Simulation summary

r2SCAN+rVV10 run on B1-phase ZnO with Na occupying 16.7% and Y occupying 16.7% of cation sites, zero pressure, one Zn32Na8Y8O48 SQS finished: ECN of Zn = 5.3, d_mean(Zn), bond length = 2.129 Å, ECN of Y = 5.9, d_mean(Y), bond length = 2.243 Å, ECN of Na = 5.7, d_mean(Na), bond length = 2.303 Å
r2SCAN+rVV10 run on ZB ZnO containing 4.17% lithium and 4.17% aluminum (cation basis), zero pressure, one Zn44Li2Al2O48 SQS finished: ECN of Zn = 4.0, d_mean(Zn), bond length = 1.963 Å, ECN of Al = 4.0, d_mean(Al), bond length = 1.782 Å, ECN of Li = 3.9, d_mean(Li), bond length = 1.950 Å